{"formula": "ordered Sr0.5Ca0.5TaNO2", "sg": "Pm", "xc": "MACE-MPA-0 (machine-learned potential)", "remark": "doubtful: the cell and its end members may not have kept one structure", "energy relative to the composition-weighted average of SrTaNO2 and CaTaNO2 in their Pmc21 forms [meV atom⁻¹]": 6.146}